DFT results

RPA@PBEsol predicts that CePt₂Al₃ (P6/mmm, #191) (remark: doubtful: it includes the strain energy of another functional's geometry) has a formation energy from the elements of -1.0 eV per atom.

DFT (LDA) predicts that InSb (Pmna) (+3% uniaxial strain along [001]) has a density of states within about 0.4 eV of the Fermi energy of 0.544 states/eV per atom.

DFT-r2SCAN gives Ba₃LaZn₄ (P4/mmm, #123) a V/N of 32 Å³ per atom.

MACE-MPA-0 (machine-learned potential) predicts that VGa4 (Im-3m) has a VRH Poisson's ratio of 0.250, a polycrystalline longitudinal sound velocity of 4.751 km s⁻¹, an aggregate shear-wave velocity V_S of 2.743 km s⁻¹ and an elastic-constant Debye temperature T_D of 339.3 K.

SevenNet-0 (machine-learned potential) predicts that Co₃PdNi₄ (C2/m, #12) has a K_0 of 209 GPa.

EAM (force field) predicts that Cu7Ni (Fm-3m) has a modulus of rigidity (Hill average) of 54.38 GPa, an E_VRH of 144.0 GPa, an elastic stiffness constant C11 of 174.8 GPa, an elastic stiffness constant C12 of 117.5 GPa, an elastic stiffness constant C44 of 83.40 GPa and a highest zone-center phonon frequency of the computed cell of 286.7 cm-1.

DFT-PBEsol gives PbAs₂O₆ (P-31m, #162) a m_h* (harmonic average over directions) of 0.611 mₑ.

DFT-r2SCAN gives Na6Si2O7 (P2/c) (+2% biaxial strain in the (001) plane) a V/N of 13 Å³ per atom.